DFT results

Gd- and Nb-codoped o-Hf<sub>0.5</sub>Zr<sub>0.5</sub>O<sub>2</sub> (Pca2₁), Gd at 12.5% and Nb at 12.5% of the cation sublattice, cell and ions relaxed to zero stress, single Hf<sub>12</sub>Zr<sub>12</sub>Gd<sub>4</sub>Nb<sub>4</sub>O<sub>64</sub> SQS cell by HSE06 (remark: not checked against measurements) => mean optical permittivity 4.63
1 ML H(fcc)/Ru(0001), surface Ru atom (bonded to 3 H and 9 Ru, and to C of the adsorbate; 0.7 Å above the adsorbate-free surface's top heavy atom) beside intact adsorbed 1,3-dimethylimidazol-2-ylidene, adsorption density 0.99 nm⁻² by PBEsol ΔSCF on r²SCAN+rVV10 geometries (remark: its lab check passed, but had no case like this; at best metastable, as a reacted form is lower) => core-level Ru 3d5/2 binding energy (from the Fermi level, calibrated to one measured line) 279.91 eV, core-level Ru 3d5/2 binding-energy shift (relative to the substrate's own line) -0.08 eV
α-quartz SiO2 (space group P3221), interstitial H next to interstitial O, charge 0, spin 1/2, about C1 symmetry by HSE06 => net spin on all the H atoms 0.01 electrons, net spin on all the O atoms 1.00 electrons, net spin on all the Si atoms -0.01 electrons
NiAl (space group Pm-3m), in shear on (123) along [11-1], other stresses relaxed by PBEsol => true shear stress (at 1.4% shear strain) 0.74 GPa, true shear stress (at 3.5% shear strain) 1.93 GPa, true shear stress (at 7% shear strain) 4.05 GPa, true shear stress (at 10.5% shear strain) 6.13 GPa, true shear stress (at 14% shear strain) 7.91 GPa, true shear stress (at 17.5% shear strain) 9.44 GPa
polar Pca2₁ phase of ZrO<sub>2</sub> with 25 cat.% Ce, 0 GPa, one Zr<sub>24</sub>Ce<sub>8</sub>O<sub>64</sub> quasirandom supercell, lowest of the unconstrained ferroelectric switching paths found, 32 formula units by r²SCAN+rVV10 (remark: not checked against measurements; the polar phase is strongly distorted; its saddle is one of uniform reversal) => switching barrier 1.5 meV per formula unit
short-circuited Mo(110)/Hf<sub>0.5</sub>Zr<sub>0.5</sub>O<sub>2</sub>(001)/Mo(110) capacitor with a polar Pca2_1 film, 8 cation planes thick, ordered alloy, bcc Mo strained to fit the film, abrupt single-domain model, polarization counted from cubic fluorite, with W in place of all the outermost cations and 1 O added for each outermost cation at its top interface, at the bottom electrode by TASK on r²SCAN+rVV10 geometries (remark: the same calculation in r2SCAN+rVV10 missed its lab check; includes any change in the interface's bonding) => change in the electron barrier on polarization switching (pointing away from the electrode minus toward it) 0.20 eV
H-terminated Si(001)-(2×1) with rebonded SB steps, reaction GeH2(g) + H* → GeH3* (insertion in a surface bond) at a surface Si atom that is rebonded to a step, A = 4.73 nm² per surface cell by ωB97M-V//r²SCAN+rVV10 with a CCSD(T) cluster correction (remark: not checked against measurements) => adsorption energy before reaction (negative if bound) -0.86 eV, reaction energy (from the separated reactants to the product) -2.09 eV
polar orthorhombic HfO<sub>2</sub> (space group Pca2<sub>1</sub>, orthorhombic), Si–Si defect pair (Si<sub>Hf</sub>–Si<sub>Hf</sub>), lowest-energy configuration for each charge state by DD-r²SCAN (remark: not checked against measurements) => lowest principal value of the elastic dipole (positive if it expands the crystal) (charge 0) -30.7 eV, middle principal value of the elastic dipole (positive if it expands the crystal) (charge 0) -17.1 eV, highest principal value of the elastic dipole (positive if it expands the crystal) (charge 0) 8.3 eV
Sn atom occupying an W site in amorphous WN, arithmetic mean over sites by r2SCAN (remark: not checked against measurements; a learned potential made the glass) => substitution energy (against bulk Sn and bulk W) 2.45 eV
polar orthorhombic (Pca21) Hf0.75Zr0.25O2 with uncompensated vacancies on 1.56% of the O sites, stress-free, one quasi-random Hf24Zr8O63 cell, uniform polarization reversal through the tetragonal structure by PBEsol (remark: not checked against measurements) => switching barrier 68.2 meV per formula unit, energy of the reversed state relative to the start, with the dopants left in place 0.8 meV per formula unit, spontaneous polarization (half the charge switched along c) 55.1 μC/cm²
thermal ALD of Mo on Mo(110) from Mo((CH3)3CN)2Cl2, then O2, then NH3, doses: 10 Pa for 2 s then 100 Pa for 10 s then 100 Pa for 10 s, with 5 s purges by a mean-field microkinetic model on rev-vdW-DF2 (worse than guessing on published processes) (remark: this model missed its lab check; the model has no sink for the precursor's carbon, so any that stays limits growth; saturation is unsure, as dense layers rebuild the surface; no growth of Mo, with solid MoO2 favoured; that may be false, as this functional puts deposition too far uphill) => net Mo growth per cycle (100 °C) 0.00 atoms/nm², net Mo growth per cycle (200 °C) 0.00 atoms/nm², net Mo growth per cycle (300 °C) 0.00 atoms/nm², net Mo growth per cycle (400 °C) 0.00 atoms/nm²
amorphous InGaZnO<sub>4</sub>, In atom (bonded to 6 O; 3.84 Å from the defect) at an O vacancy holding one H (charge +1; as H on metal; the missing O was bonded to 1 In and 3 Ga; nearest metals Ga at 2.0 Å, Ga at 2.3 Å, Ga at 2.4 Å, In at 2.5 Å and Ga at 3.7 Å) by HSE06 on r²SCAN geometries (remark: such values missed their lab check, which had only other elements; a learned potential made the glass) => quadrupole coupling C_Q of ¹¹⁵In -197 MHz
gas-phase dissociative ionization e⁻ + AlMe2(OH2) → AlMe(OH2)⁺ + CH3 + 2 e⁻ by ωB97M-V//ωB97X-D3(BJ) (remark: not checked against measurements) => thermochemical threshold energy at 0 K 8.57 eV
hydroxylated monoclinic ZrO<sub>2</sub>(-111) facet bearing 4.5 bridging OH groups per square nanometer, trichloro(cyclopentadienyl)hafnium adsorbed, A = 1.33 nm² per cell by r²SCAN+rVV10 (remark: includes a rearrangement of the surface) => change in the cell's dipole moment on adsorption (positive if its positive end points outward) -0.09 e Å, zero-point correction to the adsorption energy 0.03 eV, harmonic entropy of adsorption (250 °C, 1 bar) -212 J/(mol K)
W substituting for Sc at the Σ5 (210)[001] symmetric tilt grain boundary in L12 Al3Sc, 0.89 solute atoms per nm² by r2SCAN => shortest W-Al distance 2.66 Å, expansion normal to the boundary, relative to the clean one 0.02 Å
OH- and NH-terminated β-Si<sub>3</sub>N<sub>4</sub>(0001) (6.0 OH/nm², 6.0 NH/nm²), reaction O-H* + Hf(MeCp)2Me2 → O-Hf(MeCp)2Me* + CH4 (Hf(MeCp)2Me2 = dimethylbis(methylcyclopentadienyl)hafnium), at a gas pressure of 10 Pa, in a 1.50 nm² simulation cell by transition-state theory on rev-vdW-DF2//r²SCAN+rVV10 (remark: this method missed its lab check on sticking probabilities; the slab has a lower form) => log10 of the net rate per site in s⁻¹, ignoring competing reactions (150 °C) 0.8, log10 of the net rate per site in s⁻¹, ignoring competing reactions (250 °C) 0.3, log10 of the net rate per site in s⁻¹, ignoring competing reactions (350 °C) 0.0, log10 of the net rate per site in s⁻¹, ignoring competing reactions (450 °C) -0.2
hydroxylated α-Al2O3(0001), with 15.3 bridging OH per nm², reaction O-H* + SiCl4 → O-SiCl3* + HCl (first ligand exchange), 1.37 nm² cell by r²SCAN+rVV10 (remark: this method missed its lab check on barriers) => activation barrier (from the adsorbed state) 0.80 eV, transition-state energy (relative to the separated reactants) 0.36 eV, overall barrier (largest rise from any state to a later one, desorption included) 0.80 eV
LiAg (space group I4<sub>1</sub>/amd, tetragonal), cell and coordinates from the r²SCAN meta-GGA by r²SCAN+SOC (remark: the lattice has imaginary phonons at 295 K in one or more functionals) => mean Fermi velocity 10.2 ×10⁵ m/s
amorphous In-Ga-Zn-O (In:Ga:Zn = 3:1:2), O atom (bonded to 4 In; 3.18 Å from the defect) at an O vacancy holding one H (charge -1; as H on metal; the missing O was bonded to 3 In and 1 Zn; nearest metals Zn at 1.7 Å, In at 2.1 Å, In at 2.4 Å, In at 2.5 Å and In at 3.5 Å) by HSE06 on r²SCAN geometries (remark: such values missed their lab check; a learned potential made the glass; it may ionize in a larger cell; metals trap two of the electrons, and in HSE06 such forms are almost never as stable as charge +1) => quadrupole coupling C_Q of ¹⁷O 1.76 MHz
HF<sub>2</sub>⁻-mediated cleavage of the Si-O bond of Si(OH)<sub>3</sub>-OH in water, 1 further explicit water, etchant at 1 mol/L, associative path by B3LYP-D4/C-PCM (remark: this method missed its lab check; with so few waters the separated reactants lie too high, so the etchant seems too reactive) => Gibbs energy rise at 25 °C (between the two points that set ωB97M-V's barrier) 47.9 kJ/mol
gas-phase reaction Si(CH3)3(N(CH3)2) + Si(NH2)(OSiH3)3 → Si(CH3)3(NHSi(OSiH3)3) + HN(CH3)2, second reactant: a molecular model of an amino group on oxide; surface modeled: silicon oxynitride by PW6B95-D3(BJ)//ωB97X-D3(BJ) (remark: not checked against measurements) => reaction enthalpy at 298 K -24.6 kJ/mol
the reaction RuH2(PF3)3* → RuH(PF3)3* + H* on Al-terminated RuAl(100) by RPBE//rev-vdW-DF2 (remark: this method puts whole depositions too far uphill) => reaction energy (each species adsorbed separately) -0.76 eV
breaking of the Al-O bond in [Al(OH)<sub>3</sub>-OSi(OH)<sub>3</sub>]⁻ (a model cluster for aluminum silicate) by H<sub>3</sub>PO<sub>4</sub> in aqueous solution, with 3 extra explicit water molecules and 1 M etchant, route where the new group first attaches to the metal by LC-ωPBE-D3(BJ)/SMD//B3LYP-D4 (remark: this method missed its lab check; the change with temperature is unreliable; the metal has fewer neighbors than in many solids, so may react far more easily than its film; the metal may hold too few waters; ωB97M-V's barriers on metals are below measured ones; forms with a further bridge, which can be much lower, were left out) => log10 of the Eyring rate per bond in s⁻¹ (80 °C, 1 mol/L of etchant) 6.1, log10 of the Eyring rate per bond in s⁻¹ (160 °C, 1 mol/L of etchant) 7.0
the reaction cyclo[CH(SiH2)CHCHCHCH]* → (Cp)* + SiH2* on Si-terminated tetragonal MoSi2(112) by rev-vdW-DF2 (remark: this method missed its lab check; the surface itself rearranges; no saddle, as the path falls straight to the products) => energy of the proposed path's top above the adsorbed reactant 0.99 eV
amorphous ternary oxide containing indium and gallium in a mole ratio of 1 to 2, Ga atom (bonded to 5 O; 3.79 Å from the defect) at interstitial H (charge -1; as H on metal; nearest metals Ga at 1.5 Å, In at 3.0 Å, In at 3.0 Å, Ga at 3.1 Å and Ga at 3.2 Å) by LAK on r²SCAN geometries (remark: such values missed their lab check; a learned potential made the glass; usually not the lowest form at this charge; the sign means little, as η is near 1) => quadrupole coupling C_Q of ⁷¹Ga 15.5 MHz
gas-phase dissociative ionization e⁻ + GeH3Ph → GeH2Ph⁺ + H + 2 e⁻ by r²SCAN-D4//ωB97X-D3(BJ) (remark: not checked against measurements) => thermochemical threshold energy at 0 K 10.24 eV
Ir(111), with a quarter layer of O in fcc hollows (2×2), surface O atom (bonded to S of the adsorbate; 1.5 Å above the adsorbate-free surface's top heavy atom) beside reacted SF4 (split into F2OS (with O from the slab, on Ir) and 2 × F (on Ir)), coverage 0.98 per nm² by r²SCAN ΔSCF on r²SCAN+rVV10 geometries (remark: its lab check passed, but had no case like this; other products may be lower) => core-level O 1s binding energy (from the Fermi level, calibrated to one measured line) 531.17 eV
bare Co(0001) slab, C atom (bonded to H and 2 O) of intact adsorbed HCOOH, adsorption density 1.19 nm⁻² by RPBE ΔSCF on r²SCAN+rVV10 geometries (remark: not checked against measurements) => core-level C 1s binding-energy shift (relative to C bonded to H and 2 O in gaseous HCOOH, after adding the adsorbate-free surface's work function) -3.42 eV
an O vacancy holding two H in amorphous In-Zn oxide (In:Zn = 1:2), 7 sampled sites that can trap electrons, Fermi level at the conduction band minimum by HSE06 (remark: a learned potential made the glass; not checked against measurements) => share of sites whose stable charge is +2 100 %
brookite TiO2 with 2 Sr for Ti and 2 O vacancies in 8 formula units, lowest arrangement found, stress-free by LDA (remark: the same calculation in r2SCAN+rVV10 missed its lab check; the rutile cell is probably only metastable; the rutile cell is partly reconstructed; functionals give different forms of the rutile cell; the brookite cell is probably only metastable; the brookite cell is partly reconstructed; these methods wrongly put other TiO2 phases below rutile; the brookite cell's phonons weren't tested) => energy relative to the rutile phase -104.6 meV per formula unit
rutile GeO2 (space group P42/mnm), interstitial Al, in the lowest form on its migration path by PBEsol (remark: not checked against measurements) => lowest principal value of the elastic dipole (positive if it expands the crystal) (charge +3, Fermi level at the valence band top) 9.0 eV, middle principal value of the elastic dipole (positive if it expands the crystal) (charge +3, Fermi level at the valence band top) 18.1 eV, highest principal value of the elastic dipole (positive if it expands the crystal) (charge +3, Fermi level at the valence band top) 32.6 eV
Sc,F-codoped polar orthorhombic HfO<sub>2</sub> (Pca2₁) with Sc on 12.5% of cation sites and F on 6.25% of anion sites, at zero stress, single quasirandom Hf<sub>28</sub>Sc<sub>4</sub>O<sub>60</sub>F<sub>4</sub> supercell without domain walls, tensor axes: 1 long axis, 3 along P (P = 0 in fluorite) by r2SCAN (remark: not checked against measurements) => elastic constant C44 90 GPa, elastic constant C55 87 GPa, elastic constant C66 124 GPa